Calculated properties

PBEsol on r2SCAN geometries gives the O PKA in silicon dioxide (SiO2) (α-quartz form, 0 K, 180-atom system, one knock-on event transferring 22.6 eV in the [0.45 0.55 -1 -0.62] direction to an atom with 2 bonded Si neighbours, aimed 48° away from one, initial line of flight missing the O site 4.5 Å ahead by 0.6 Å) (remark: not checked against measurements) an energy stored in the relaxed damage of 7.32 eV. r2SCAN molecular dynamics gives the Ge PKA in ordered Si0.5Ge0.5 [F-43m] (primary knock-on atom with 4 bonds to Si, initial velocity along [-0.08 -1 -0.75], 33° from head-on with a bonded neighbor, aimed 0.6 Å wide of the Ge atom 3.9 Å ahead, 144-atom system at 0 K) (remark: not checked against measurements; the atoms were still rearranging at a trajectory's end) an energy stored in the relaxed damage (after a recoil of 51.4 eV) of 8.63 eV.